Compound & Theory & Ti-Si distance (centre to ligand) [Å] & Ti-Cl distance (centre to ligand) [Å] & Intrinsic atomic orbital charge on the central Ti [e] & Bader charge on the central Ti [e] \\
\hline
gaseous Ti(SiH3)Cl3 & PBE0-D3(BJ) & 2.555 & 2.169 & 1.08 & 1.76 \\